{"compound": "AtBr2Cl", "space_group": "Cmc21", "method": "rVV10", "mean shortest distance from Br to any other atom [angstrom]": 2.792}
{"compound": "AuBr3I2K2", "space_group": "#1", "method": "HSE06", "mean shortest distance from Br to any other atom [angstrom]": 2.505}
{"compound": "Os3O6Br5Cl", "space_group": "Fmm2", "method": "r2SCAN+D3(BJ)", "mean shortest distance from Br to any other atom [angstrom]": 2.497}
{"compound": "Cs2Fe2IBr5", "space_group": "Cm", "method": "PBEsol", "mean shortest distance from Br to any other atom [angstrom]": 2.385, "mean shortest distance from I to any other atom [angstrom]": 2.570}
{"compound": "Al4BrClI2Te4", "space_group": "#1", "method": "HSE06+D3", "mean shortest distance from Br to any other atom [angstrom]": 2.261}